Simulation summary

We ran DFT (r2SCAN) on the (010) surface of ThWB4 (Cmmm) (14.4 Å film) and found that its surface energy per unit area is 2.33 J/m^2.

We ran DFT (PBEsol) on neutral B at an interstitial site (B$_{\mathrm{i}}$) in tetragonal zirconium dihydride (24-atom supercell) and found that its density of electronic states g(E) within roughly 0.4 eV on either side of the Fermi level is 0.261 states/eV per atom.